Simulation summary

gas-phase dissociation AlMe2(iBu)⁻ → AlMe(iBu)⁻ + CH3 by ωB97M-V//ωB97X-D3(BJ) (remark: not checked against measurements; the ion is at best metastable) → E<sub>diss</sub> at 0 K 2.47 eV
unimolecular decomposition of isolated ZnF⁺ to Zn and F⁺ by ωB97M-V//ωB97X-D3(BJ) (remark: not checked against measurements) → E<sub>diss</sub> at 0 K 10.93 eV
the gas-phase dissociation SnCl3(NHMe)⁺ → SnCl3 + NHMe⁺ (rearranged) by ωB97M-V//ωB97X-D3(BJ) (remark: not checked against measurements; the ion is at best metastable) → E<sub>diss</sub> at 0 K -0.17 eV
splitting of Mo(CO)2(N2)⁺ in vacuum into neutral Mo(CO)(N2) and the CO cation by ωB97M-V//ωB97X-D3(BJ) (remark: not checked against measurements; unsure, as CCSD(T) disagrees; a ground state's spin is unsure) → E<sub>diss</sub> at 0 K 9.19 eV
gas-phase dissociation HNsBu2⁺ → CH3CHNHCH(CH3)CH2CH3 + C2H5⁺, parent molecule: di-sec-butylamine by ωB97M-V//ωB97X-D3(BJ) (remark: not checked against measurements) → E<sub>diss</sub> at 0 K 3.71 eV
gas-phase reaction SiHFClBr⁻ → SiHFCl + Br⁻ by ωB97M-V//ωB97X-D3(BJ) (remark: not checked against measurements) → E<sub>diss</sub> at 0 K 1.33 eV
anion dissociation (TaH<sub>2</sub>F<sub>3</sub>⁻ → TaH<sub>2</sub>F<sub>2</sub>⁻ + F, gas phase) by ωB97M-V//ωB97X-D3(BJ) (remark: not checked against measurements; a ground state's spin is unsure) → E<sub>diss</sub> at 0 K 6.39 eV
gas-phase dissociation MoO(acac)⁺ → MoO⁺ + acac, acac: acetylacetonato by ωB97M-V//ωB97X-D3(BJ) (remark: not checked against measurements; a ground state's spin is unsure) → E<sub>diss</sub> at 0 K 6.17 eV
gas-phase dissociation TeMeCl⁻ → TeCl + CH3⁻ by ωB97M-V//ωB97X-D3(BJ) (remark: not checked against measurements) → E<sub>diss</sub> at 0 K 3.64 eV
Zn(OH)⁺ formation via neutral loss of OH from Zn(OH)<sub>2</sub>⁺ in the gas phase by ωB97M-V//ωB97X-D3(BJ) (remark: not checked against measurements) → E<sub>diss</sub> at 0 K 1.95 eV
OH⁻ + GeF fragmentation channel of gas-phase GeF(OH)⁻ by ωB97M-V//ωB97X-D3(BJ) (remark: not checked against measurements) → E<sub>diss</sub> at 0 K 3.25 eV
the gas-phase dissociation RhFCl2⁺ → RhFCl⁺ + Cl by ωB97M-V//ωB97X-D3(BJ) (remark: not checked against measurements; a ground state's spin is unsure) → E<sub>diss</sub> at 0 K 1.81 eV
gas-phase dissociation nBuSH⁺ → nPr + CH2SH⁺, parent molecule: 1-butanethiol by ωB97M-V//ωB97X-D3(BJ) (remark: not checked against measurements) → E<sub>diss</sub> at 0 K 2.04 eV
VO(NH<sub>2</sub>)<sub>3</sub>⁺ → O⁺ + V(NH<sub>2</sub>)<sub>3</sub> in the gas phase by ωB97M-V//ωB97X-D3(BJ) (remark: not checked against measurements; unsure, as CCSD(T) disagrees) → E<sub>diss</sub> at 0 K 11.17 eV
the gas-phase dissociation SnH2(OMe)2⁺ → SnH2(OMe)⁺ + OCH3 by ωB97M-V//ωB97X-D3(BJ) (remark: not checked against measurements) → E<sub>diss</sub> at 0 K 1.47 eV
the gas-phase dissociation AlMe(hfac)⁻ → AlMe + hfac⁻, hfac: hexafluoroacetylacetonato by ωB97M-V//ωB97X-D3(BJ) (remark: not checked against measurements; a ground state's spin is unsure) → E<sub>diss</sub> at 0 K 2.65 eV
anion dissociation (CBr<sub>2</sub>⁻ → CBr⁻ + Br, gas phase) by ωB97M-V//ωB97X-D3(BJ) (remark: not checked against measurements) → E<sub>diss</sub> at 0 K 3.06 eV
the gas-phase dissociation Al(SiMe3)Cl⁻ → Al(SiMe3) + Cl⁻ by ωB97M-V//ωB97X-D3(BJ) (remark: not checked against measurements) → E<sub>diss</sub> at 0 K 1.99 eV
the gas-phase dissociation SnF4(PH3)⁻ (in loosely held pieces) → SnF3(PH3)⁻ (as loosely held pieces) + F by ωB97M-V//ωB97X-D3(BJ) (remark: not checked against measurements) → E<sub>diss</sub> at 0 K 2.80 eV
GaH<sub>2</sub>(NH<sub>2</sub>)⁺ → GaH(NH<sub>2</sub>)⁺ + H (gas phase) by ωB97M-V//ωB97X-D3(BJ) (remark: not checked against measurements) → E<sub>diss</sub> at 0 K 1.06 eV
the gas-phase dissociation AlCl2(StBu)⁻ → AlCl2 + StBu⁻ by ωB97M-V//ωB97X-D3(BJ) (remark: not checked against measurements) → E<sub>diss</sub> at 0 K 2.79 eV
gas-phase dissociation InMe2(NEtMe)⁻ → InMe2 + NEtMe⁻ by ωB97M-V//ωB97X-D3(BJ) (remark: not checked against measurements) → E<sub>diss</sub> at 0 K 2.42 eV
CoCl(CO)⁻(g) → CoCl⁻(g) + CO(g) by ωB97M-V//ωB97X-D3(BJ) (remark: not checked against measurements; unsure, as CCSD(T) disagrees; spin-contaminated) → E<sub>diss</sub> at 0 K 1.83 eV
gas-phase reaction ReBr<sub>2</sub>⁻ → ReBr + Br⁻ by ωB97M-V//ωB97X-D3(BJ) (remark: not checked against measurements; a ground state's spin is unsure) → E<sub>diss</sub> at 0 K 3.29 eV
ZrCl(NH<sub>2</sub>)⁺ formation via neutral loss of NH<sub>2</sub> from ZrCl(NH<sub>2</sub>)<sub>2</sub>⁺ in the gas phase by ωB97M-V//ωB97X-D3(BJ) (remark: not checked against measurements) → E<sub>diss</sub> at 0 K 4.66 eV
gas-phase dissociation AlMe2(OPh)⁻ → AlMe(OPh)⁻ + CH3 by ωB97M-V//ωB97X-D3(BJ) (remark: not checked against measurements) → E<sub>diss</sub> at 0 K 2.27 eV
gas-phase dissociation AsMe2Ph⁺ → AsMePh⁺ + CH3 by ωB97M-V//ωB97X-D3(BJ) (remark: not checked against measurements) → E<sub>diss</sub> at 0 K 2.15 eV
gas-phase dissociation InH3(NCMe)⁺ (in loosely held pieces) → InH3⁺ (as loosely held pieces) + MeCN, NCMe: acetonitrile by ωB97M-V//ωB97X-D3(BJ) (remark: not checked against measurements) → E<sub>diss</sub> at 0 K 1.73 eV
gas-phase dissociation Ru(allyl)Cl(CO)2⁺ → Ru(allyl)(CO)2 + Cl⁺ by ωB97M-V//ωB97X-D3(BJ) (remark: not checked against measurements) → E<sub>diss</sub> at 0 K 7.89 eV
the gas-phase dissociation Cu(acac)(PF3)⁻ → Cu(PF3) + acac⁻, acac: acetylacetonato by ωB97M-V//ωB97X-D3(BJ) (remark: not checked against measurements) → E<sub>diss</sub> at 0 K 2.03 eV
CHBrI + I⁺ dissociation channel of the isolated, rearranged CHBrI<sub>2</sub>⁺ ion by ωB97M-V//ωB97X-D3(BJ) (remark: not checked against measurements) → E<sub>diss</sub> at 0 K 3.02 eV
anion dissociation (SnCl(NH<sub>2</sub>)<sub>2</sub>⁻ → Sn(NH<sub>2</sub>)<sub>2</sub>⁻ + Cl, gas phase) by ωB97M-V//ωB97X-D3(BJ) (remark: not checked against measurements) → E<sub>diss</sub> at 0 K 4.78 eV